According to WC, MnFeNiGa in No. 216 (external pressure of 2.5 GPa) has an electronic density of states near the Fermi level (within about 0.2 eV) of 0.619 states/eV per atom, a Fermi velocity averaged over the Fermi surface of 1.631 10⁵ m/s, a degree of spin polarisation around EF of 84.57 % and a largest local magnetic moment (spin contribution) of 2.681 μ_B.
According to MACE-MPA-0 (machine-learned potential), HfCrSi2C4 in P3m1 (on the lattice of HfTaSi2C4) (remark: without LO-TO splitting) has a highest optical phonon frequency at Γ of 616 cm⁻¹.
At the SCAN+rVV10 level, CdZnSi2Sb2P2 in C2 shows a hole effective mass (harmonic mean over directions) of 0.188 mₑ and a mixing enthalpy with respect to I4̄ CdZnSi₂P₄ and I4̄ CdZnSi₂Sb₄ of 68.42 meV/atom.
According to MACE-MPA-0 (machine-learned potential), SrCaMgPAs in No. 36 has a ΔHf of -1.08 eV atom⁻¹.